Simulation summary

Mn2SbPb (space group P-6m2, No. 187), (0001) plane strained biaxially by +2%, remaining dimensions unchanged / DFT (PBE) / mean distance to the closest neighbouring atom: 2.817 angstrom / minimum first-shell distance around Pb: 2.846 angstrom / maximum distance from Pb to its first-shell neighbors: 2.846 angstrom
MoW3S4Se4 (space group P3m1, No. 156), (0001) plane strained biaxially by -3%, remaining dimensions unchanged / PBE+D3(BJ) / mean distance to the closest neighbouring atom: 2.441 angstrom / minimum first-shell distance around S: 2.383 angstrom / maximum distance from S to its first-shell neighbors: 2.400 angstrom
Ti2PbSrO6 (space group Pmm2, No. 25), under +4.5% shear between [001] and [100] / r2SCAN meta-GGA / mean distance to the closest neighbouring atom: 1.999 angstrom / minimum first-shell distance around O: 1.799 angstrom / maximum distance from O to its first-shell neighbors: 2.035 angstrom
NbTa2HfO8 (space group Imm2, No. 44), -3% axial strain along [010] at fixed cross-section / r2SCAN meta-GGA / mean distance to the closest neighbouring atom: 1.986 angstrom / minimum first-shell distance around Ta: 1.915 angstrom / maximum distance from Ta to its first-shell neighbors: 2.087 angstrom
ZrMoSe4, ultrathin sheet, with the lattice vectors of MoReSe4 / DFT (PBE) / mean distance to the closest neighbouring atom: 2.572 angstrom / thickness between the outermost atoms: 3.691 angstrom / average distance from the Zr site to its 6 nearest neighbors: 2.645 angstrom
CdHgZnSe3 (space group P3m1), on the lattice of CdHgZnS3 / r2SCAN meta-GGA / mean distance to the closest neighbouring atom: 2.450 angstrom / average distance from the Se site to its 4 nearest neighbors: 2.490 angstrom
RbTlH2 (space group P4/mmm, No. 123), with the lattice vectors of CsRbH2 / DFT (PBEsol) / mean distance to the closest neighbouring atom: 3.124 angstrom / average distance from the Tl site to its 8 nearest neighbors: 3.108 angstrom
CoCu5Sn6 (space group R-3), +3% biaxial strain in the (0001) plane, other dimensions held / DFT (PBE) / mean distance to the closest neighbouring atom: 2.600 angstrom / minimum first-shell distance around Cu: 2.532 angstrom / maximum distance from Cu to its first-shell neighbors: 2.835 angstrom